When TiSiC₂ (space group #156) (+1% uniaxial strain along [1-100]) is calculated with MACE-MPA-0 (machine-learned potential), the strain energy is 0.539 meV/atom and the uniaxial tensile stress (negative in compression) is 1.441 GPa.

We ran PET-MAD-S 1.6+D3(BJ) (machine-learned potential) on MgZnSe₂ (space group #156) (+1% biaxial strain in the (0001) plane) and found that its strain energy is 1.528 meV/atom and its average in-plane stress (tensile positive) is 0.989 GPa.

We ran PET-MAD-S 1.6+D3(BJ) (machine-learned potential) on InGaAlN3 (space group P3m1) (-1.6% biaxial strain in the (0001) plane) and found that its strain energy is 7.843 meV/atom and its average in-plane stress (tensile positive) is -6.546 GPa.

We ran PET-OMat-S (machine-learned potential) on rock-salt lutetium monosulfide (space group #225) (+0.75% biaxial strain in the (001) plane) and found that its strain energy is 1.563 meV/atom and its average in-plane stress (tensile positive) is 1.683 GPa.

When InAlP₂ (space group #115) (-3.6% uniaxial strain along [100], other dimensions held) is calculated with PBE, the strain energy is 13.02 meV/atom and the uniaxial tensile stress (negative in compression) is -5.052 GPa.

When Pt2Si (space group I4/mmm) (+3% biaxial strain in the (001) plane, other dimensions held) is calculated with PET-MAD-S 1.6 (machine-learned potential) (remark: doubtful), the strain energy is 33.27 meV/atom and the average in-plane stress (tensile positive) is 10.82 GPa.

When Al (space group Fm-3m) (-1% uniaxial strain along [001]) is calculated with MEAM (force field), the strain energy is 0.372 meV/atom and the uniaxial tensile stress (negative in compression) is -0.724 GPa.

When anatase (titanium(IV) oxide) (+1.5% biaxial strain in the (110) plane) is calculated with PBEsol, the strain energy is 3.148 meV/atom and the average in-plane stress (tensile positive) is 3.136 GPa.